Computed values

orthorhombic La$_{3}$Ag$_{4}$Al$_{4}$ (space group Immm, No. 71) by r2SCAN meta-GGA → magnetic moment 0.00 μB/atom
orthorhombic TmCuS$_{2}$ (space group Pnma, No. 62) by r2SCAN meta-GGA (remark: 4f moments left out) → magnetic moment 0.00 μB/atom